Li₂S in P6₃/mmc, No. 194; r2SCAN+D4; density 1.65 g/cm³; energy above competing phases 186 meV/atom; vs measured: Li2S (Fm-3m): density 1.64 g/cm³
SrZn₂N₂(011̄1) surface in P3̄m1, No. 164; r²SCAN; ionization energy 3.04 eV
In₃GeO₆ in Cmc2₁, No. 36; PBEsol; phonon-limited resistivity at 300 K 25.0 μΩ cm
Pb4Cu2Se3S2 in C2/m, no spin; r²SCAN; volume 25.4 Å³ per atom